Calculated properties

Q: What does BEEF-vdW on rev-vdW-DF2 geometries give for an ordered monolayer of the phosphonic acid C4H11O3P (R-PO(OH)2 → RPO3* + H2, R = butyl) on clean Au(111) (4.58 × 10¹⁴ molecules/cm², 1 per cell) (remark: not checked against measurements; without the herringbone reconstruction)?
A: The reaction energy per molecule (from the uncoated surface and the gas, negative if favourable) is 1.56 eV and the work function of the uncoated surface is 5.34 eV.

Q: What does r2SCAN+rVV10 give for the reaction Si-N + HBr → Si-Br + H-N of one molecule with one Si-N bond in glassy Si4O5N2 (at the TS of a bond of 1.73 Å taken as typical, attacked Si having 2 O and 2 N neighbours, leaving N having 3 Si neighbours at 123° and 125° from the bond) (remark: a learned potential made the glass; the attacked bond doesn't fully break)?
A: The Bader charge of the attacked Si is 3.16 e, the Bader charge of the leaving N is -2.16 e, the Bader charge of the molecule's Br is -0.53 e and the Bader charge of the transferred H is 0.41 e.

Q: What does r2SCAN+rVV10 give for the etch step (*Ge)(*GeH)GeF2 + HF(g) + H2O(g) → (*GeH)GeF3 + *GeH + H2O(g) (HF breaking the Ge-Ge back bond, with H2O as the proton's relay; once the site has reacted with 1 HF) on slab of Ge(110) whose top-layer atoms are each capped with one H (1.36 nm² supercell) (remark: not checked against measurements)?
A: The co-adsorption energy of both molecules before reaction (negative if bound) is -1.05 eV and the reaction energy (from the separated reactants to the separated products, at the best site found) is -0.56 eV.

Q: What does r2SCAN+rVV10 give for one triplet O2 molecule in glassy HfO2 (static structure, most stable location in one simulation box, center-to-nearest-atom distance in undisturbed glass: 2.48 Å, shortest contact: O···Hf 2.45 Å) (remark: a learned potential made the glass; the search can miss sites where the gas takes an electron or reacts)?
A: The Bader charge of the molecule is -0.13 e, the share of the free molecule's spin that stays on it is 0.93, the bond length in the molecule is 1.229 Å, the largest displacement of an atom of the glass is 0.13 Å and the strain energy of the glass is 0.15 eV.

Task: estimate the HSE06 hybrid DFT result for a pair made of tin-site tantalum and tin-site zinc in rutile stannic oxide (minimum-energy configuration at every charge state) (remark: not checked against measurements).
Answer: relaxation volume (charge +1, Fermi level at the valence band top) 1.1 Å³ and relaxation volume (charge +1, Fermi level at the conduction band bottom) 9.9 Å³

Q: What does HSE06 hybrid DFT give for germanium-site gold in rutile germanium oxide (P42/mnm) (minimum-energy configuration at every charge state) (remark: the supercell may bias an open shell's anisotropy; not checked against measurements)?
A: The transition level above the valence band top at a hydrostatic volume change of -1.5% (+1/0) is 2.038 eV, the transition level above the valence band top at a hydrostatic volume change of +1.5% (+1/0) is 1.845 eV, the transition level above the valence band top at -2% biaxial strain in the (001) plane (+1/0) is 2.241 eV, the transition level above the valence band top at +2% biaxial strain in the (001) plane (+1/0) is 1.691 eV, the transition level above the valence band top at -1% strain under uniaxial stress along [100] (+1/0) is 1.982 eV and the transition level above the valence band top at +1% strain under uniaxial stress along [100] (+1/0) is 1.905 eV.

Task: estimate the HSE06 hybrid DFT result for a-La2O3/a-SiO2 interface with a nearby oxygen vacancy (distance to interface 2 = 1.5 Å, in a-SiO2, nearest neighbors 1 × La, 2 × Si) (remark: one site in one model; includes a wider rearrangement of the stack; not converged with the cell's size; this method missed its lab check).
Answer: vertical level above valence band of amorphous La2O3 (charge +1 to 0) 4.22 eV, relaxation energy after the vertical transition (charge +1 to 0) 1.60 eV, vertical level above valence band of amorphous La2O3 (charge 0 to +1) 1.05 eV, relaxation energy after the vertical transition (charge 0 to +1) 1.57 eV and mass-weighted displacement ΔQ between the charge states (+1/0) 4.5 amu^½ Å

Task: estimate the PBEsol ΔSCF on r2SCAN+rVV10 geometries result for an F atom (bonded to Al of the surface) of reacted BF3 (split into BF2 (on Al and N) and F (on Al)) on clean AlN(10-10) (coverage 1.08 × 10¹⁴ cm⁻²) (remark: its lab check passed, but had no case like this; other products may be lower).
Answer: core-level F 1s binding energy (from the vacuum level of the adsorbate-free surface, calibrated to one measured line) 689.26 eV